Simulation summary

formula  system  theory  average bond distance ⟨r⟩ to the surrounding host atoms for P in the second atomic plane [angstrom]  d_avg of the P–host bonds with P in atomic layer 6 [angstrom]
H-passivated GaN(0001)  neutral P atom on N's site, H adatoms at 0.75 per surface atom, 1.05 nm² cell  r2SCAN+rVV10  2.28  2.20